{"compound": "rhombohedral AgScO2(01-12) on cubic Si(110)", "method": "r2SCAN+rVV10 with HSE06 band edges", "VBM of the film relative to the substrate [eV]": -2.13, "CBM of the film relative to the substrate [eV]": 0.28}
{"compound": "GaN/Al0.25Ga0.75N on ZnO(0001)", "method": "HSE06 with spin–orbit coupling", "CBM of the second layer relative to the first layer [eV]": 0.270, "computed band gap of the first layer [eV]": 3.036, "computed band gap of the second layer [eV]": 3.445, "measured": "the interface of GaN with Al0.25Ga0.75N: conduction band offset 0.36 eV (in size)"}
{"compound": "crystalline Ag deposited on a-HfO2, interfacial oxygen 2 nm⁻²", "method": "r2SCAN", "remark": "a learned potential made the glass; this method failed its lab check", "eWF [eV]": 5.382}
{"compound": "SnSe2/HfSe3 heterobilayer", "method": "HSE06 with r2SCAN's spin-orbit shift", "computed band gap of the bottom layer [eV]": 1.053, "computed band gap of the top layer [eV]": 1.452}
{"compound": "MoTeSe on PtSeTe", "method": "r2SCAN+rVV10", "interface binding energy [meV Å⁻²]": 16.07, "separation between the two sheets [Å]": 3.678, "dipole-induced potential step at the interface [eV]": 0.114}
{"compound": "cubic ZnGa2O4(110) contacted by bcc Cs(110)", "method": "r2SCAN+rVV10 with HSE06 band edges", "remark": "this method failed a lab check: a barrier's change between two metals on one substrate", "Schottky barrier Φ_n [eV]": 0.24, "Schottky barrier Φ_p [eV]": 4.18}
{"compound": "hexagonal Hf(10-11) on top of orthorhombic RuSb2(010)", "method": "r2SCAN+rVV10", "remark": "this method failed a lab check: work of separation", "work of separation [J/m²]": 3.19}
{"compound": "In(101) deposited on LaB6(111) (calcium hexaboride type)", "method": "r2SCAN+rVV10", "work of separation [J/m²]": 0.95, "effective work of adhesion min(W_sep, 2γ_metal) [J/m²]": 0.95, "equilibrium wetting angle θ_eq [°]": 34, "separation between the metal and substrate slabs [Å]": 2.43}